LAK on r2SCAN geometries run on a-InZnO (In:Zn = 2:1), O atom (bonded to 3 In and 1 Zn; 3.89 Å from the defect) at interstitial H (charge -1; as H on metal; nearest metals In at 1.8 Å, In at 1.9 Å, Zn at 2.9 Å, In at 3.0 Å and In at 3.2 Å) (remark: such values missed their lab check; a learned potential made the glass; usually not the lowest form at this charge) finished: nuclear quadrupole coupling constant C_Q of ¹⁷O = 3.17 MHz
DFT-r2SCAN run on amorphous InGaZnO4 with a low mass density of 5.24 g cm⁻³, O atom (bonded to 1 In and 2 Ga; 2.81 Å from the defect) at an O vacancy with one H 2.8 Å away (charge -1; as H on metal; the missing O was bonded to 2 Ga and 2 Zn; the metals nearest to the vacant site are Ga at 1.5 Å, Ga at 1.6 Å, Zn at 2.5 Å, Zn at 2.8 Å and Ga at 3.6 Å) (remark: such values missed their lab check; a learned potential made the glass; metals trap two of the electrons, and in HSE06 such forms are almost never as stable as charge +1) finished: nuclear quadrupole coupling constant C_Q of ¹⁷O = 4.41 MHz, asymmetry ηQ of the quadrupole coupling tensor = 0.49
LAK on r2SCAN geometries run on amorphous In-Zn oxide (In:Zn = 5:1), O atom (bonded to 4 In; 3.49 Å from the defect) at an O vacancy (charge 0; the missing O was bonded to 3 In; nearest metals In at 2.3 Å, In at 2.3 Å, In at 2.4 Å, In at 2.8 Å and In at 3.2 Å) (remark: such values missed their lab check; a learned potential made the glass) finished: nuclear quadrupole coupling constant C_Q of ¹⁷O = 1.67 MHz
HSE06 on r2SCAN geometries run on a-GaZnO (Ga:Zn = 5:1), O atom (bonded to 2 Ga and 1 Zn; 3.58 Å from the defect) at interstitial H (charge -1; as H on metal; nearest metals Zn at 1.6 Å, Ga at 1.8 Å, Ga at 2.7 Å, Ga at 2.8 Å and Ga at 2.8 Å) (remark: such values missed their lab check; a learned potential made the glass; usually not the lowest form at this charge) finished: nuclear quadrupole coupling constant C_Q of ¹⁷O = 5.94 MHz
LAK on r2SCAN geometries run on amorphous In-Ga-Zn oxide (In:Ga:Zn = 2:1:2), O atom (bonded to 1 In and 2 Zn at 1.94 to 2.07 Å), defect-free, quenched sample 5 (remark: such values missed their lab check; a learned potential made the glass) finished: nuclear quadrupole coupling constant C_Q of ¹⁷O = -2.17 MHz
DFT-r2SCAN run on amorphous In-Ga oxide (In:Ga = 2:1), O atom (bonded to 2 In and 1 Ga; 3.83 Å from the defect) at interstitial H (charge +1; as a hydroxyl; nearest metals Ga at 2.5 Å, In at 2.7 Å, In at 2.8 Å, Ga at 3.1 Å and In at 3.1 Å) (remark: such values missed their lab check; a learned potential made the glass; includes a lasting rearrangement of the glass) finished: nuclear quadrupole coupling constant C_Q of ¹⁷O = 4.55 MHz, asymmetry ηQ of the quadrupole coupling tensor = 0.58
r2SCAN with semicore states run on a-InGaO (In:Ga = 1:5), O atom (bonded to 3 Ga at 1.86 to 1.91 Å), non-defective cell, melt-quench realization 3 (remark: such values missed their lab check; a learned potential made the glass) finished: nuclear quadrupole coupling constant C_Q of ¹⁷O = 6.81 MHz
r2SCAN with semicore states run on a-In2O3, O atom (bonded to 4 In at 2.07 to 2.30 Å) (the higher in coupling of 2 such), non-defective cell, melt-quench realization 5 (remark: such values missed their lab check; a learned potential made the glass) finished: nuclear quadrupole coupling constant C_Q of ¹⁷O = 2.50 MHz
DFT-r2SCAN run on a-InZnO (In:Zn = 1:3), O atom (bonded to 2 In and 2 Zn; 2.52 Å from the defect) at an O vacancy (charge +2; the missing O was bonded to 1 In and 4 Zn; nearest metals Zn at 2.0 Å, Zn at 2.1 Å, Zn at 2.3 Å, In at 2.4 Å and Zn at 3.0 Å) (remark: such values missed their lab check; a learned potential made the glass; includes a lasting rearrangement of the glass) finished: nuclear quadrupole coupling constant C_Q of ¹⁷O = 2.72 MHz, asymmetry ηQ of the quadrupole coupling tensor = 0.30
DFT-r2SCAN run on amorphous In-Ga-Zn oxide (In:Ga:Zn = 1:3:6), O atom (bonded to 2 In and 2 Zn; 2.54 Å from the defect) at an O vacancy holding two H (charge +2; as one H on metal and a hydroxyl; the missing O was bonded to 3 In and 1 Zn; nearest metals In at 2.2 Å, In at 2.4 Å, Zn at 2.5 Å, In at 3.1 Å and In at 3.2 Å) (remark: such values missed their lab check; a learned potential made the glass) finished: nuclear quadrupole coupling constant C_Q of ¹⁷O = -2.51 MHz, asymmetry ηQ of the quadrupole coupling tensor = 0.85
LAK on r2SCAN geometries run on amorphous InGaZnO_x (In/Ga/Zn molar ratio 1/3/2), O atom (neighbours Ga at 1.87 Å (which has 4 O), Zn at 1.88 Å (3 O), In at 2.07 Å (5 O); 3.83 Å from the defect) at an O vacancy (charge 0; the missing O was bonded to 2 In, 1 Ga and 1 Zn; nearest metals In at 1.8 Å, Zn at 1.9 Å, In at 2.3 Å, Zn at 3.2 Å and Ga at 3.2 Å) (remark: such values missed their lab check; a learned potential made the glass; includes a lasting rearrangement of the glass) finished: nuclear quadrupole coupling constant C_Q of ¹⁷O = 4.34 MHz, asymmetry ηQ of the quadrupole coupling tensor = 0.14
HSE06 on r2SCAN geometries run on amorphous Ga-Zn oxide (Ga:Zn = 2:1), O atom (bonded to 2 Ga and 1 Zn; 3.71 Å from the defect) at interstitial H (charge +1; as a hydroxyl; nearest metals Ga at 2.4 Å, Zn at 2.5 Å, Zn at 2.6 Å, Ga at 2.8 Å and Ga at 3.1 Å) (remark: such values missed their lab check; a learned potential made the glass) finished: nuclear quadrupole coupling constant C_Q of ¹⁷O = 5.59 MHz
DFT-r2SCAN run on amorphous Ga-Zn oxide (Ga:Zn = 1:5), O atom (bonded to 1 Ga and 3 Zn; 2.55 Å from the defect) (the lower in coupling of 2 such) at an O vacancy with one H 2.4 Å away (charge -1; as H on metal; the missing O was bonded to 4 Zn; the metals nearest to the vacant site are Zn at 1.6 Å, Zn at 1.6 Å, Zn at 1.8 Å, Zn at 2.3 Å and Zn at 3.2 Å) (remark: such values missed their lab check; a learned potential made the glass; the structure isn't a minimum in HSE06; it may ionize in a larger cell; metals trap two of the electrons, and in HSE06 such forms are almost never as stable as charge +1) finished: nuclear quadrupole coupling constant C_Q of ¹⁷O = 2.63 MHz, asymmetry ηQ of the quadrupole coupling tensor = 0.33
LAK on r2SCAN geometries run on amorphous In-Ga-Zn oxide (In:Ga:Zn = 1:1:2), O atom (bonded to 2 In and 1 Ga at 1.86 to 2.11 Å), defect-free, quenched sample 7 (remark: such values missed their lab check; a learned potential made the glass) finished: nuclear quadrupole coupling constant C_Q of ¹⁷O = 4.17 MHz
HSE06 on r2SCAN geometries run on amorphous InGaZnO_x (In/Ga/Zn molar ratio 2/3/1), O atom (bonded to 2 Ga and 1 Zn; 2.97 Å from the defect) at an O vacancy holding one H (charge +1; as H on metal; the missing O was bonded to 2 Ga and 1 Zn; nearest metals Ga at 1.7 Å, Ga at 1.7 Å, Zn at 2.6 Å, Ga at 3.5 Å and Zn at 3.5 Å) (remark: such values missed their lab check; a learned potential made the glass; includes a lasting rearrangement of the glass) finished: nuclear quadrupole coupling constant C_Q of ¹⁷O = 5.42 MHz
HSE06 on r2SCAN geometries run on amorphous InGaZnO_x (In/Ga/Zn molar ratio 2/1/3), O atom (bonded to 2 In and 2 Zn; to 2 In and 1 Zn without the defect; 3.34 Å from the defect) at an O vacancy holding two H (charge +2; as one H on metal and a hydroxyl; the missing O was bonded to 4 In; nearest metals In at 2.2 Å, In at 2.2 Å, In at 2.5 Å, Zn at 3.0 Å and In at 3.1 Å) (remark: such values missed their lab check; a learned potential made the glass; includes a lasting rearrangement of the glass) finished: nuclear quadrupole coupling constant C_Q of ¹⁷O = -3.58 MHz
r2SCAN with semicore states run on amorphous In-Ga oxide (In:Ga = 1:1), O atom (bonded to 3 Ga at 1.88 to 1.93 Å), defect-free, quenched sample 7 (remark: such values missed their lab check; a learned potential made the glass) finished: nuclear quadrupole coupling constant C_Q of ¹⁷O = 5.07 MHz
LAK on r2SCAN geometries run on amorphous In-Ga-Zn oxide (In:Ga:Zn = 1:4:1), O atom (bonded to 3 Ga; 3.19 Å from the defect) at an O vacancy holding two H (charge 0; as two H on metals; the missing O was bonded to 3 Ga and 1 Zn; nearest metals Ga at 1.7 Å, Ga at 2.0 Å, Ga at 2.4 Å, Zn at 2.7 Å and Ga at 3.5 Å) (remark: such values missed their lab check; a learned potential made the glass) finished: nuclear quadrupole coupling constant C_Q of ¹⁷O = 5.56 MHz
DFT-r2SCAN run on amorphous In-Ga-Zn oxide (In:Ga:Zn = 1:2:1), O atom (bonded to 3 Ga; 3.58 Å from the defect) at an O vacancy (charge +2; the missing O was bonded to 1 In, 1 Ga and 1 Zn; nearest metals Zn at 2.5 Å, In at 2.8 Å, Ga at 2.9 Å, Ga at 3.2 Å and Zn at 3.3 Å) (remark: such values missed their lab check; a learned potential made the glass) finished: nuclear quadrupole coupling constant C_Q of ¹⁷O = 5.09 MHz, asymmetry ηQ of the quadrupole coupling tensor = 0.72
LAK on r2SCAN geometries run on a-GaZnO (Ga:Zn = 1:1), O atom (bonded to 2 Ga and 1 Zn at 1.83 to 1.93 Å), non-defective cell, melt-quench realization 5 (remark: such values missed their lab check; a learned potential made the glass) finished: nuclear quadrupole coupling constant C_Q of ¹⁷O = 5.17 MHz
DFT-r2SCAN run on amorphous InGaZnO_x (In/Ga/Zn molar ratio 5/1/6), O atom (bonded to 3 In; 2.91 Å from the defect) at an O vacancy (charge +2; the missing O was bonded to 2 In and 2 Zn; nearest metals Zn at 2.1 Å, In at 2.2 Å, In at 2.6 Å, Zn at 2.8 Å and Zn at 3.1 Å) (remark: such values missed their lab check; a learned potential made the glass) finished: nuclear quadrupole coupling constant C_Q of ¹⁷O = 5.49 MHz, asymmetry ηQ of the quadrupole coupling tensor = 0.13
LAK on r2SCAN geometries run on a-InGaO (In:Ga = 1:2), O atom (bonded to 3 In and 1 Ga at 2.02 to 2.32 Å), non-defective cell, melt-quench realization 5 (remark: such values missed their lab check; a learned potential made the glass; the sign means little, as η is near 1) finished: nuclear quadrupole coupling constant C_Q of ¹⁷O = 1.90 MHz
HSE06 on r2SCAN geometries run on a-Ga2O3, O atom (bonded to 2 Ga; to 3 Ga without the defect; 1.91 Å from the defect) at interstitial H (charge +1; as a hydroxyl; nearest metals Ga at 2.4 Å, Ga at 2.5 Å, Ga at 2.5 Å, Ga at 2.6 Å and Ga at 3.0 Å) (remark: such values missed their lab check; a learned potential made the glass) finished: nuclear quadrupole coupling constant C_Q of ¹⁷O = -3.93 MHz
HSE06 on r2SCAN geometries run on amorphous InGaZnO_x (In/Ga/Zn molar ratio 10/1/1), O atom (bonded to 4 In; 3.44 Å from the defect) at an O vacancy (charge +2; the missing O was bonded to 2 In and 1 Zn; nearest metals Zn at 1.7 Å, In at 2.5 Å, In at 2.6 Å, In at 3.4 Å and In at 3.5 Å) (remark: such values missed their lab check; a learned potential made the glass; the sign means little, as η is near 1) finished: nuclear quadrupole coupling constant C_Q of ¹⁷O = -1.98 MHz